Calculated properties

formula	space group	system	method	remark	result
CdZnSn₂Sb₄	#40	-	DFT (r2SCAN)	-	density of states within about 0.4 eV of the Fermi level 0.137 states/eV per atom
Zr₄PdPt₃In₈	#139	-	r²SCAN+SOC	doubtful: it includes the strain energy of another functional's geometry	energy of mixing from ZrPdIn2 and ZrPtIn2 in the P4/mmm structure -3.287 meV/atom
Ca₄Cu₃AgTe₄F₄	#121	-	PBEsol+D3	doubtful	hole mass (harmonic mean over directions) 0.459 m_e
Cr₂₃C₆	#225	sulfur atom occupying a carbon lattice site, 1 out of 6	TM	doubtful: it includes the strain energy of another functional's geometry	substitution energy 0.5 eV
Cd₅HgS₃Se₃	#8	-	DFT (r2SCAN)	-	density 5.561 g/cm³; mean distance to the nearest neighbour 2.577 Å; lattice constant a 7.370 Å; lattice constant b 12.76 Å; lattice constant c 7.378 Å; β of the conventional cell 109.5 °
zirconium monotelluride	#187	manganese atom occupying a zirconium lattice site, 1 out of 18	hybrid DFT (HSE06)	-	net spin moment of the cell 4.244 μB; largest spin moment on one atom 4.498 μB
ZrTiTe4	P2/m	Sc substituting for Zr, 1 in 4	DFT-LDA	-	density of states within about 0.4 eV of the Fermi level 0.399 states/eV per atom
MnPt4Pd3	I4/mmm	neutral Mn vacancy, 32-atom cell	hybrid DFT (HSE06)	-	density of states within about 0.4 eV of the Fermi level 0.593 states/eV per atom; spin polarisation near the Fermi level -28.37 %; net spin moment of the cell 24.35 μB; largest spin moment on one atom 4.372 μB
copper indium ditelluride	#160	neutral tellurium antisite on the indium site, supercell size: 28 atoms, reference: pure elements	DFT-LDA	doubtful: it includes the strain energy of another functional's geometry	defect formation energy 1.6 eV
CaNiSi₂	#63	-	DFT (r2SCAN)	-	lattice constant a 4.083 Å; lattice constant b 16.73 Å; lattice constant c 3.905 Å; density 3.859 g/cm³; mean distance to the nearest neighbour 2.479 Å; shortest distance between two atoms 2.287 Å
Ti₁₁Sb₅	#5	neutral nitrogen interstitial defect, Sb-rich limit, 32-atom supercell	r²SCAN+SOC	doubtful: it includes the strain energy of another functional's geometry	defect formation energy -2.2 eV
Cs₃TlGa₂O₆	#12	-	DFT (r2SCAN)	-	elastic Debye temperature 279.4 K